Simulation summary

tetragonal Sc5Ni4Zn (space group P4/mmm) was studied in r²SCAN, where its electrons per atom (filled shells, Sc 3d) equals 2.0, its band centre from the Fermi level (filled shells, Sc 3d) equals -2.08 eV, its electrons per atom (filled shells, Ni 3d) equals 8.9, its band centre from the Fermi level (filled shells, Ni 3d) equals -2.11 eV, its electrons per atom (filled shells, Zn 3d) equals 9.9 and its band centre from the Fermi level (filled shells, Zn 3d) equals -7.24 eV.
tetragonal Ti2AuIn (space group P4/mmm) was studied in r²SCAN, where its electrons per atom (filled shells, In 5p) equals 2.7 and its band centre from the Fermi level (filled shells, In 5p) equals -3.04 eV.
La3Zn7Ga4 (space group C2/m) was studied in r²SCAN, where its electrons per atom (filled shells, Ga 4s) equals 1.3, its band centre from the Fermi level (filled shells, Ga 4s) equals -6.38 eV, its electrons per atom (filled shells, Ga 4p) equals 2.8 and its band centre from the Fermi level (filled shells, Ga 4p) equals -2.36 eV.
Within r²SCAN, tetragonal TiMoSn (space group I4/mmm) is found to have an electrons per atom (filled shells, Ti 3d) of 2.9, a band centre from the Fermi level (filled shells, Ti 3d) of -1.76 eV, an electrons per atom (filled shells, Mo 4d) of 5.3, a band centre from the Fermi level (filled shells, Mo 4d) of -2.41 eV, an electrons per atom (filled shells, Sn 5s) of 1.4 and a band centre from the Fermi level (filled shells, Sn 5s) of -7.78 eV.
orthorhombic CaNiAl4 (space group Cmcm) was studied in r²SCAN, where its electrons per atom (filled shells, Ni 3d) equals 9.0, its band centre from the Fermi level (filled shells, Ni 3d) equals -2.40 eV, its electrons per atom (filled shells, Al 3p) equals 2.3 and its band centre from the Fermi level (filled shells, Al 3p) equals -3.15 eV.
triclinic C14H10ClN3O3S (space group P-1) was studied in r²SCAN+rVV10, where its electrons per atom (filled shells, N 2p) equals 3.0, its band centre from the valence band top (filled shells, N 2p) equals -6.60 eV, its electrons per atom (filled shells, S 3p) equals 4.4, its band centre from the valence band top (filled shells, S 3p) equals -1.14 eV, its electrons per atom (filled shells, Cl 3p) equals 5.1 and its band centre from the valence band top (filled shells, Cl 3p) equals -3.15 eV.
Within r²SCAN, PtGa2Al8 (space group C2/m) is found to have an electrons per atom (filled shells, Pt 5d) of 9.0, a band centre from the Fermi level (filled shells, Pt 5d) of -4.75 eV, an electrons per atom (filled shells, Ga 4s) of 1.1, a band centre from the Fermi level (filled shells, Ga 4s) of -6.31 eV, an electrons per atom (filled shells, Ga 4p) of 2.2 and a band centre from the Fermi level (filled shells, Ga 4p) of -3.91 eV.
KTlSr2Br6 (space group R3) was studied in r²SCAN+rVV10, where its electrons per atom (filled shells, K 3p) equals 6.0, its band centre from the valence band top (filled shells, K 3p) equals -12.08 eV, its electrons per atom (filled shells, Tl 6s) equals 2.0, its band centre from the valence band top (filled shells, Tl 6s) equals -3.12 eV, its electrons per atom (filled shells, Tl 6p) equals 0.8 and its electrons per atom (filled shells, Br 4p) equals 5.7.
monoclinic BeAs2 (space group P21/c) was studied in r²SCAN, where its electrons per atom (filled shells, As 4s) equals 1.4, its band centre from the valence band top (filled shells, As 4s) equals -10.97 eV, its electrons per atom (filled shells, As 4p) equals 3.3 and its band centre from the valence band top (filled shells, As 4p) equals -3.20 eV.
C11H16N2O2S (space group P-1) was studied in r²SCAN+rVV10, where its electrons per atom (filled shells, N 2p) equals 3.4, its band centre from the valence band top (filled shells, N 2p) equals -4.66 eV, its electrons per atom (filled shells, S 3p) equals 1.4 and its band centre from the valence band top (filled shells, S 3p) equals -7.51 eV.
Within r²SCAN, tetragonal Pr2Pd2In (space group P4/mbm) is found to have an electrons per atom (filled shells, Pr 5d) of 2.1, a band centre from the Fermi level (filled shells, Pr 5d) of -2.29 eV, an electrons per atom (filled shells, Pd 4d) of 9.3, a band centre from the Fermi level (filled shells, Pd 4d) of -3.25 eV, an electrons per atom (filled shells, In 5s) of 1.2 and a band centre from the Fermi level (filled shells, In 5s) of -5.52 eV.
Within r²SCAN+U, monoclinic V2OF5 (space group C2) is found to have an electrons per atom (filled shells, V 3d) of 2.9, a band centre from the valence band top (filled shells, V 3d) of -3.15 eV, an electrons per atom (filled shells, O 2p) of 4.6, a band centre from the valence band top (filled shells, O 2p) of -3.87 eV, an electrons per atom (filled shells, F 2p) of 5.6 and a band centre from the valence band top (filled shells, F 2p) of -4.99 eV.